Simulation summary

At the derived from AMSET without the carriers' screening of phonons (r2SCAN's bands fitted to HSE06's, with spin-orbit coupling), and from the phonons' Boltzmann equation (r2SCAN) level, orthorhombic RbGe3As3 (space group Pnma) shows a peak figure of merit with holes at 600 K for the lattice scaled from 300 K of 0.402. At the r2SCAN+rVV10 level, orthorhombic ZnLuKTe3 (space group Cmcm) shows a density of 5.81 g/cm³, an energy above competing phases of 12 meV/atom and a cohesive energy of 3.67 eV/atom. According to Boltzmann equation in the hybrid HSE06, trigonal Zn3CdO4 (space group P3m1) has a share of the lattice thermal conductivity that is tunnelling between modes at 300 K by the Boltzmann equation in HSE06 of 0.80 %, a ratio of the best direction's lattice thermal conductivity to the worst's at 300 K by the Boltzmann equation in HSE06 of 1.79, a lattice thermal conductivity in its worst direction at 300 K by the Boltzmann equation in HSE06 of 10.92 W/(m K), a mean width of the phonons, as a share of their frequency, at 300 K by the Boltzmann equation in HSE06 of 1.24 % and a mean lattice thermal conductivity in HSE06 at 300 K of 16.6 W/(m K). According to r²SCAN, tetragonal InZnGeAs3 (space group I-42d) (nonmagnetic calculation) has a formation energy of -0.3 eV per atom.